MoY₂O₂ (I4/mmm) / SCAN+rVV10 (remark: not the ground state) / heat of formation: -2.00 eV/atom
Cu₅Ge (Cmmm) / SevenNet-0 (machine-learned potential) / heat of formation: -0.01 eV/atom
PtZr₄Ge (I422) / LDA / heat of formation: -0.76 eV/atom
Tl₃CuSb₂Te₂ (P4̄m2) / GGA-PBEsol / heat of formation: 0.06 eV/atom
ordered Mg₀.₂₅Hg₀.₁₂₅Zn₀.₆₂₅Te (P3m1) / r²SCAN+rVV10 / heat of formation: -0.59 eV/atom
Ca2RuNiGe2 (P-4m2) / HSE / heat of formation: -0.56 eV/atom
GaZnMg₆ (I4/mmm) / r²SCAN / heat of formation: -0.04 eV/atom
ordered RuGe₀.₂Si₀.₈ (P4/mmm) / PET-MAD-S 1.6 (machine-learned potential) / heat of formation: -0.57 eV/atom
ilmenite-type SnCaO₃ / MACE-MPA-0+D3(BJ) (machine-learned potential) / heat of formation: -2.54 eV/atom
PbSe₂ (Pnnm) / PET-OMat-S (machine-learned potential) / heat of formation: -0.30 eV/atom
ordered In₁.₅Ga₀.₅BSb₃ (P3m1) / r²SCAN+D3(BJ) (remark: doubtful: it includes the strain energy of another functional's geometry) / heat of formation: 0.19 eV/atom
NbTi (Cmmm) / MACE-MPA-0 (machine-learned potential) (remark: doubtful: it relaxed to a cell whose proportions differ from the given one's by over 8%) / heat of formation: 0.07 eV/atom